r2SCAN meta-GGA gives Ca2Zn3Ga (space group Fmmm) a plasma frequency of 4.56 eV, an rms band velocity at the Fermi level of 5.88 ×10⁵ m/s, a resistivity–mean free path product (ρλ) of 15.4 ×10⁻¹⁶ Ω m², a lowest free-carrier plasma energy of 4.41 eV, a Drude plasma energy (maximum over directions) of 4.71 eV and a figure of merit ρλ along the optimal transport axis of 14.6 ×10⁻¹⁶ Ω m². r2SCAN meta-GGA gives tetragonal Y3W2N6 (space group I4/mmm) a plasma frequency of 3.63 eV, an rms band velocity at the Fermi level of 5.65 ×10⁵ m/s, a resistivity–mean free path product (ρλ) of 22.9 ×10⁻¹⁶ Ω m², a lowest free-carrier plasma energy of 1.50 eV, a Drude plasma energy (maximum over directions) of 4.32 eV and a figure of merit ρλ along the optimal transport axis of 16.6 ×10⁻¹⁶ Ω m².